We ran DFT (PBE) on the (100) surface plane of monoclinic YNbO4 (yttrium niobate) in No. 4 (10.2 Å film) and found that its electron affinity χ is 3.8 eV.
When the C_{N} defect (site 2 of 3) in rhombohedral ScAl5N6 in No. 155 (16.7% C) is calculated with rVV10, the calculated widest gap in the density of states around EF is 2.322 eV and the calculated highest occupied to lowest unoccupied eigenvalue gap is 0.000 eV.
When a neutral Al vacancy (next to 8 Al and 4 Ti) in Ti2WMoAl12 in I4/mmm (32-atom cell, from the pure elements) is calculated with DFT (PBEsol), the defect formation enthalpy ΔHf is 2.0 eV.
When Ga3Al2P3As2 in Cm is calculated with r2SCAN meta-GGA, the lattice constant a is 13.00 Å, the cell length b is 3.921 Å and the lattice parameter c is 9.601 Å.